Computed values

Task: estimate the HSE06-D3(BJ)//r2SCAN+rVV10 result for the reaction Ga(CH3)3(g) → Ga(CH3)2* + CH3* (dissociative adsorption; the two halves go to the two atoms of one dimer) at whichever two nearby dimer atoms give the lowest path (bare Ge and bare Ge) on 2×1 reconstruction of the clean Ge(001) surface (slab model with a 2.56 nm² lateral cell) (remark: not checked against measurements).
Answer: overall reaction energy, from the separated reactants to the product -2.22 eV

Task: estimate the rev-vdW-DF2//r2SCAN+rVV10 result for the reaction MoOCl4 → MoOCl3* + Cl* on bare Ir(111) (1.02 nm² cell) (remark: not checked against measurements; other bonds change too).
Answer: energy change of reaction from isolated reactants to adsorbed products -2.90 eV

Q: What does rev-vdW-DF2//r2SCAN+rVV10 give for the reaction Hf(NMe2)4 → Hf(NMe2)3* + NMe2* (Hf(NMe2)4 = tetrakis(dimethylamido)hafnium) at a full inhibitor layer of butanal (bound by butanal → C4H7O* + ½ H2; 3.8 per nm²), less one molecule per cell, on bare Ru(0001) (1.57 nm² cell) (remark: not checked against measurements; the inhibitors move aside, over an unknown barrier)?
A: The energy change of reaction from isolated reactants to adsorbed products is -1.09 eV.

Task: estimate the rev-vdW-DF2 result for the elementary step H₂O* + Cl* ⟶ HCl* + OH* on Al-terminated γ-phase TiAl(110) (remark: not checked against measurements).
Answer: energy change of the surface reaction, each species adsorbed on its own 0.36 eV

Q: What does optB88-vdW//rev-vdW-DF2 give for the reaction Al(C2H5)I2* → AlI2* + C2H5* on Al/Sc-terminated Al3Sc(111) (remark: this method puts whole depositions too far uphill)?
A: The energy change of the surface reaction, each species adsorbed on its own is 0.51 eV.

Task: estimate the r2SCAN+rVV10//rev-vdW-DF2 result for the reaction chain-C6* → 2 CCC* on Si-terminated C54-TiSi2(111) (chain-C6: a chain of bare carbon atoms) (remark: not checked against measurements; the surface itself rearranges).
Answer: energy change of the surface reaction, each species adsorbed on its own 0.19 eV

Q: What does RPBE//r2SCAN+rVV10 give for the etch step (*Si)2SiCl2 → the surface without it + SiCl2(g) (SiCl2 leaving; once the site has reacted with 1 HCl) on Cl-terminated Si(111) with one Cl per top-layer Si atom (periodic surface cell, 1.15 nm² in area) (remark: not checked against measurements; includes the strain of a crowded layer)?
A: The surface reaction energy before product desorption is 0.42 eV.

Q: What does optB88-vdW//rev-vdW-DF2 give for the Langmuir-Hinshelwood step hfac* + NH₃* → Hhfac* + NH₂* on Rh(111) (Hhfac: hexafluoroacetylacetone (enol), hfac: hexafluoroacetylacetonate) (remark: not checked against measurements)?
A: The energy change of the surface reaction, each species adsorbed on its own is 0.24 eV.

Task: estimate the rev-vdW-DF2 result for the reaction Al(CH3CH(CH2)CH3)(acac)* → Al(acac)* + CH3CH(CH2)CH3* on Al/Ir-terminated IrAl(110) (acac: acetylacetonate) (remark: this method puts whole depositions too far uphill).
Answer: energy change of the surface reaction, each species adsorbed on its own 0.19 eV

Task: estimate the r2SCAN on r2SCAN+rVV10 geometries result for the reaction Si-CH3 + HF → Si-F + CH4 of one molecule with one Si-CH3 bond in methyl-terminated OSG (SiCOH) with Me/Si = 1.0 (Si₂₂C₂₂O₃₃H₆₆ cell) (one site picked for a low-lying TS, d(Si–C) = 1.86 Å, attacked Si bound to 2 O + 2 C, leaving C to 3 H + 1 Si, ∠Si–C–X = 110°, 111°, 112°) (remark: the same calculation in r2SCAN+rVV10 missed its lab check on reaction energies; the glass is a bond-switching model).
Answer: reaction energy (relative to the gas-phase molecule and pristine glass, by-product in the gas phase, negative if exothermic) -1.79 eV

Task: estimate the ωB97M-V//r2SCAN+rVV10 result for the reaction Ga(CH3)3(g) → Ga(CH3)2* + CH3* (dissociative adsorption; Ga(CH3)2 goes to the As atom and CH3 to the Ga atom) at two top atoms that surface each other across a trough (bare Ga and bare As) on GaAs(110) surface without adsorbates (slab model with a 1.35 nm² lateral cell) (remark: not checked against measurements).
Answer: overall reaction energy, from the separated reactants to the product -1.10 eV

Q: What does rev-vdW-DF2//r2SCAN+rVV10 give for the reaction N-H* + Mo(NMe2)4 → N-Mo(NMe2)3* + HNMe2 (Mo(NMe2)4 = tetrakis(dimethylamido)molybdenum) on a-Si₃N₄ with an areal density of 4.3 per nm² for NH₂ and 4.3 per nm² for NH (1.16 nm² of surface per supercell) (remark: not checked against measurements; its edge-sharing tetrahedra may be unusually reactive; one patch of a glass that a learned potential made; the slab has a lower form)?
A: The net reaction energy with reactants and products at infinite separation is -0.31 eV.

Task: estimate the rev-vdW-DF2//r2SCAN+rVV10 result for the reaction butanal → C4H7O* + H* (by C-H scission) on bare Co(0001) (0.84 nm² cell) (remark: not checked against measurements).
Answer: energy change of reaction from isolated reactants to adsorbed products -1.39 eV

Q: What does RPBE//rev-vdW-DF2 give for the reaction AlCpCl2* → AlCl2* + (Cp)* on Al-terminated Al3Ti(110) (remark: this method puts whole depositions too far uphill)?
A: The energy change of the surface reaction, each species adsorbed on its own is 0.07 eV.

Task: estimate the optB88-vdW//r2SCAN+rVV10 result for the reaction MoCl5 → MoCl4* + Cl* at a full inhibitor layer of 1,3-diisopropylimidazol-2-ylidene (bound by IiPr → IiPr*; 0.9 per nm²) on amorphous Al2O3 with 7.2 OH per nm² (1.11 nm² cell) (remark: not checked against measurements; a product has no bond to the surface, and might desorb; a surface atom is drawn up, over an unknown barrier; one patch of a glass that a learned potential made; the slab has a lower form).
Answer: energy change of reaction from isolated reactants to adsorbed products -2.26 eV

Task: estimate the RPBE//rev-vdW-DF2 result for the reaction Ni(tmeda)Cl2* → Ni(tmeda)Cl* + Cl* on Ni-terminated δ-Ni2Si(100) (axes b < a < c) (tmeda: tetramethylethylenediamine) (remark: this method puts whole depositions too far uphill; may be bound too weakly, as this method favours another spin).
Answer: energy change of the surface reaction, each species adsorbed on its own -0.93 eV

Q: What does r2SCAN+rVV10//rev-vdW-DF2 give for CHOH* dissociation to HCO* + H* at the (111) surface of nickel (remark: not checked against measurements)?
A: The energy change of the surface reaction, each species adsorbed on its own is -0.54 eV.

Q: What does rev-vdW-DF2 give for the elementary step WOCl₄* + Zn* → WOCl₃* + ZnCl* on W(110) (remark: this method puts whole depositions too far uphill)?
A: The energy change of the surface reaction, each species adsorbed on its own is -0.69 eV.

Task: estimate the r2SCAN+rVV10 result for the reaction Hacac → acac* + H* (by O-H scission; Hacac = acetylacetone (enol)) on clean Mo(110) (1.12 nm² of surface per supercell) (remark: not checked against measurements).
Answer: energy change of reaction from isolated reactants to adsorbed products -3.80 eV

Q: What does r2SCAN+rVV10//rev-vdW-DF2 give for the reaction Co(tmeda)(C2H5)Cl* → Co(tmeda)(C2H4)Cl* + H* on Al/Co-terminated CoAl(110) (tmeda: tetramethylethylenediamine) (remark: this method puts whole depositions too far uphill; the energy of spin polarization is rev-vdW-DF2's; the program warned about an electronic state; a pose with a barely broken bond is lower; the slab's lower magnetic state isn't used)?
A: The energy change of the surface reaction, each species adsorbed on its own is -1.06 eV.

Q: What does optB88-vdW//rev-vdW-DF2 give for the dissociation of adsorbed Pt(CO) into adsorbed Pt and CO on the Si-terminated (011) surface of PtSi (lattice parameters b < a < c) (remark: this method puts whole depositions too far uphill)?
A: The energy change of the surface reaction, each species adsorbed on its own is 1.40 eV.

Q: What does r2SCAN+rVV10 give for the reaction NH2* → NH* + H* (decomposition of an adsorbed fragment; the group's H moves to a surface C atom that is two bonds from its site) at two neighbouring top atoms (C-NH2 and bare C) on otherwise H-covered 4H-SiC(000-1) (0.98 nm² cell) (remark: not checked against measurements)?
A: The net energy change on reaction, ΔE is -0.37 eV.

Task: estimate the optB88-vdW//rev-vdW-DF2 result for the bond-breaking step that turns adsorbed CH₃NH into adsorbed CH₃N plus hydrogen adatom on N/Ti-terminated TiN(100) (remark: not checked against measurements).
Answer: energy change of the surface reaction, each species adsorbed on its own 0.92 eV

Task: estimate the PBE0-D3(BJ) on r2SCAN+rVV10 geometries result for the reaction Al-O + H2O → Al-OH + H-O of one molecule with one Al-O bond in a-Al₃O₃N (for a single 1.85 Å bond selected for its low transition-state energy, attacked Al coordinated by 4 O and 1 N, leaving O by 3 Al at 132° and 139° to that bond) (remark: the same calculation in r2SCAN+rVV10 missed its lab check on reaction energies; a learned potential made the glass; other bonds change too; the search is unsure in glasses with a metal).
Answer: net reaction energy E_rxn (reference: molecule in vacuum and empty glass matrix, negative values favorable) -0.59 eV